Simulation summary

VMoS4 (P-6m2) by r2SCAN+rVV10 -> Vzz at the V nucleus -5.88 ×10²¹ V/m², electric field gradient asymmetry η at the vanadium nucleus 0.00, modulus of the vanadium nuclear quadrupole coupling e²Qq/h 7.40 MHz, position of the highest-frequency peak in the vanadium NQR spectrum 1.59 MHz, Vzz at the Mo nucleus -7.71 ×10²¹ V/m², electric field gradient asymmetry η at the molybdenum nucleus 0.00
FeCo4Ni8 (C2/m) by r²SCAN -> total magnetic moment per atom 1.2 μ_B/atom
K2NaVI6 (R-3) by r2SCAN+U+rVV10 -> electron density-of-states effective mass 2.8 m0, Nc at 300 K 1.2e+20 per cm³, separation between the lowest conduction band and the next one of the same spin 1.00 eV, spin splitting between the conduction band edges 1.29 eV, mh* 1.2 m0, m*_DOS,h 0.95 m0
Tl2HfI4Cl2 (C2/m) by r2SCAN+rVV10 -> modulus of the chlorine nuclear quadrupole coupling e²Qq/h 7.45 MHz, position of the highest-frequency peak in the chlorine NQR spectrum 3.77 MHz